| crystal | space group | case | theory | result |
|---|---|---|---|---|
| Au2SrSi2 | I4/mmm | constrained to the LaAu2Si2 lattice | PBEsol | density of states within about 0.2 eV of the Fermi energy 0.284 states/eV per atom |
| TiNb2HfC4 | P2/m | - | r²SCAN+SOC | density of states within about 0.2 eV of the Fermi energy 0.305 states/eV per atom |
| Al3Co2Cu | P4/mmm | constrained to the AgCo2Al3 lattice | HSE06 | density of states within about 0.2 eV of the Fermi energy 0.280 states/eV per atom |
| Zr2Ta | P6/mmm | - | r²SCAN+SOC | density of states within about 0.2 eV of the Fermi energy 1.202 states/eV per atom |
| Hf2Zr2O | P-3m1 | - | HISS | density of states within about 0.2 eV of the Fermi energy 0.475 states/eV per atom |
| CuScHf | I4mm | constrained to the HfTiCu lattice | MS2 | density of states within about 0.2 eV of the Fermi energy 1.271 states/eV per atom; Fermi velocity averaged over the Fermi surface 2.239 10⁵ m/s |
| PtNi | Pm-3m | - | HISS | density of states within about 0.2 eV of the Fermi energy 0.938 states/eV per atom |
| Zr2LaBaO5 | P4/mmm | constrained to the BaLaTi2O5 lattice | vdW-DF2 | density of states within about 0.2 eV of the Fermi energy 0.195 states/eV per atom |